{"formula": "hydrogenated amorphous silicon carbonitride (SiCN:H) with 39% H (modelled as Si36N22C28H54)", "case": "reaction Si-N + H2 → Si-H + H-N of one molecule with one Si-N bond, at one 1.77 Å bond picked for a low product, with the attacked Si bonded to 1 H, 1 N and 2 C, and the leaving N to 1 H and 2 Si at angles of 114° and 121° to the bond", "xc": "r²SCAN+rVV10", "remark": "this method missed its lab check on reaction energies; the glass is a bond-switching model", "reaction energy (from the free gas and the empty glass, negative if favourable) [eV]": -0.79}
{"formula": "reaction IrCp(CO)2(g) + 11/8 O2(g) → Ir(s) + 3/4 CpH(g) + 5/4 CO2(g) + 2 CO(g) + 1/4 H2O(g)", "xc": "RPBE//rev-vdW-DF2", "remark": "this method missed its lab check, putting depositions too far uphill", "electronic reaction energy [eV]": -4.35, "reaction free energy with each gas at 1 bar (200 °C) [eV]": -5.68, "reaction free energy with each gas at 1 bar (300 °C) [eV]": -5.94, "reaction free energy with each gas at 1 bar (400 °C) [eV]": -6.19}
{"formula": "cation-codoped polar orthorhombic ZrO2 containing La (6.25% of cation sites) and Ta (6.25% of cation sites)", "case": "(001) film at +2% biaxial strain, one quasi-random Zr28La2Ta2O64 cell, single domain, axis 1 the long one and 3 along the polarization as counted from fluorite", "xc": "PBEsol", "remark": "not checked against measurements", "elastic constant C11 [GPa]": 197, "elastic constant C22 [GPa]": 327, "elastic constant C33 [GPa]": 315, "elastic constant C23 [GPa]": 104, "elastic constant C13 [GPa]": 60, "elastic constant C12 [GPa]": 59}
{"formula": "amorphous SiO2 with 4.1 OH per nm²", "case": "band of the O-H stretch of weakly hydrogen-bonded OH bonded to Si (the higher in wavenumber of 2 such; one mode per cell) at the reacting site before the step O-H* + O-MoCl4* → (O)2MoCl3* + HCl (earlier: MoCl5 binds at O-H and loses Cl as HCl), 1.5 nm² cell", "xc": "rev-vdW-DF2", "remark": "one small patch, and a learned potential made the glass", "mean length of the stretching bonds [Å]": 0.975}
{"formula": "gas-phase dissociation InCl2(NC4H8)⁺ → InCl(NC4H8)⁺ (as loosely held pieces) + Cl", "case": "ligand: pyrrolidino", "xc": "ωB97M-V//ωB97X-D3(BJ)", "remark": "not checked against measurements; the ion is at best metastable", "dissociation energy at 0 K [eV]": 0.84}
{"formula": "interstitial hydrogen near the interface between amorphous Al2O3 and the underlying amorphous SiO2", "case": "1.5 Å into the amorphous SiO2 from interface 2, bonded to 1 O at charge +1, bonded to 1 Al at charge -1", "xc": "HSE06", "remark": "one site in one model; its depth differs with its charge; this method missed its lab check", "transition level above valence band of amorphous Al2O3 (+1/-1) [eV]": 3.77, "transition level below conduction band of amorphous Al2O3 (+1/-1) [eV]": 1.66, "transition level above valence band of amorphous SiO2 (+1/-1) [eV]": 4.26, "transition level below conduction band of amorphous SiO2 (+1/-1) [eV]": 3.21}
{"formula": "exit-channel complex of the gas-phase WF6 + Si(NH2)3 → WF5 + SiF(NH2)3 reaction", "case": "doublet; second reactant: a molecular model of a K centre, which is a threefold Si with an unpaired electron; surface modeled: silicon nitride", "xc": "PBE0-D3(BJ)//ωB97X-D3(BJ)", "remark": "not checked against measurements; strong spin-orbit coupling is left out", "enthalpy at 298 K relative to the separated reactants [kJ/mol]": -318.3}
{"formula": "the gas-phase ion-pair formation e⁻ + GaH(OtBu) → Ga(OtBu)⁺ + H⁻ + e⁻", "xc": "r²SCAN-D4//ωB97X-D3(BJ)", "remark": "not checked against measurements", "thermochemical threshold energy at 0 K [eV]": 9.05}
{"formula": "bare Ge(100), with buckled dimers (p(2×2))", "case": "etch step (*Ge)2(*GeBr)GeBr → the surface without it + GeBr2(g) (GeBr2 leaving, with its neighbour's Br; once the site has reacted with 1 Br2), 1.28 nm² cell", "xc": "HSE06-D3(BJ)//r²SCAN+rVV10", "remark": "r2SCAN+rVV10 missed its lab check on barriers; a lower path may exist; for the first to leave a perfect terrace; the products lie above the transition state; the saddle covers only part of the step", "activation barrier [eV]": 1.64, "overall barrier (largest rise from any state to a later one, desorption included) [eV]": 4.34}
{"formula": "cubic RuAl (ruthenium monoaluminide)", "sg": "Pm-3m, No. 221", "xc": "PBEsol on rescaled r²SCAN geometries", "remark": "not checked against measurements", "bulk ballistic conductance per area at 300 K (along [1-10]) [×10¹⁵ S/m²]": 1.37}
{"formula": "low-density a-InGaZnO4 model with ρ = 5.53 g·cm⁻³", "case": "O atom (bonded to 2 Ga and 1 Zn; 2.57 Å from the defect) at an O vacancy holding two H (charge 0; as two H on metals; the missing O was bonded to 1 In, 1 Ga and 1 Zn; nearest metals Zn at 2.6 Å, In at 2.6 Å, Ga at 2.7 Å, Zn at 2.9 Å and Zn at 3.2 Å)", "xc": "HSE06 on r²SCAN geometries", "remark": "such values missed their lab check; a learned potential made the glass", "quadrupole coupling C_Q of ¹⁷O [MHz]": 5.60}
{"formula": "amorphous mixed oxide of indium, gallium and zinc in the atomic proportions 10:1:1", "case": "6 Zn atoms, defect-free, quenched sample 2", "xc": "HSE06 on r²SCAN geometries", "remark": "such values missed their lab check; a learned potential made the glass", "mean size of the quadrupole coupling C_Q of ⁶⁷Zn (over all) [MHz]": 23.7, "mean size of the quadrupole coupling C_Q of ⁶⁷Zn (over the 4 bonded to 4 O) [MHz]": 23.9}
{"formula": "aqueous cleavage of the Sn-O bond of Sn(OH)3-OSn(OH)2CH3 (a cluster model of a tin-oxo resist) by OH⁻", "case": "3 further explicit waters, etchant at 1 mol/L, hydrolysis", "xc": "r²SCAN-D4/SMD//B3LYP-D4", "remark": "this method missed its lab check; the change with temperature is unreliable; the metal has fewer neighbors than in many solids, so may react far more easily than its film; the metal may hold too few waters; ωB97M-V's barriers on metals are below measured ones; forms with a further bridge, which can be much lower, were left out", "log10 of the Eyring rate per bond in s⁻¹ (80 °C, 1 mol/L of etchant)": 8.7}
{"formula": "β-trisilicon tetranitride", "case": "pair made of hydrogen at an interstitial site and a missing nitrogen atom, charge -1, spin 1/2, on the N site with 3 Si at a mean 1.74 Å, about C1 symmetry, nucleus: Si with 1 H at 1.71 Å and 3 N at 1.77 to 1.81 Å, 2.93 Å from the atom with the most spin", "xc": "HSE06", "remark": "this charge is never the stable one", "net spin on the atom (in its Voronoi cell) [electrons]": 0.156, "net s spin on the atom (in its PAW sphere) [electrons]": 0.047, "net p spin on the atom (in its PAW sphere) [electrons]": 0.062, "net d spin on the atom (in its PAW sphere) [electrons]": 0.007}
{"formula": "wurtzite ZnO", "sg": "P63mc", "case": "Mg on Zn's site, charge 0, C3v symmetry, local vibrational mode: the highest of 2, 2-fold degenerate, in a phonon gap", "xc": "r2SCAN", "share of the mode's kinetic energy (on the defect's Mg)": 0.38, "share of the mode's kinetic energy (on an O 1.96 Å from the defect's Mg, the highest in share of 3 such)": 0.06, "share of the mode's kinetic energy (on an O 1.96 Å from the defect's Mg, the 2nd highest in share of 3 such)": 0.06, "share of the mode's kinetic energy (on an O 1.96 Å from the defect's Mg, the 3rd highest in share of 3 such)": 0.06, "share of the mode's kinetic energy (on a nearby Zn, the highest in share of 3 such)": 0.05, "share of the mode's kinetic energy (on a nearby Zn, the 2nd highest in share of 3 such)": 0.04}
{"formula": "the aqueous cleavage of the Si-N bond of Si(NHSiH3)3-NH2 (a cluster model of silicon nitride) by NH2OH (by its O)", "case": "3 further explicit waters, etchant at 1 mol/L, associative path", "xc": "ωB97M-V/C-PCM//B3LYP-D4", "remark": "this method missed its lab check", "Gibbs energy of the reactant complex relative to the separated reactants (25 °C) [kJ/mol]": 29.4, "Gibbs energy of the first transition state relative to the separated reactants (Si-O forms, 25 °C) [kJ/mol]": 87.0, "Gibbs energy of the intermediate relative to the separated reactants (adduct, 25 °C) [kJ/mol]": 32.1, "Gibbs energy of the second transition state relative to the separated reactants (Si-N breaks, 25 °C) [kJ/mol]": 29.0, "Gibbs energy of the product complex relative to the separated reactants (25 °C) [kJ/mol]": -8.3}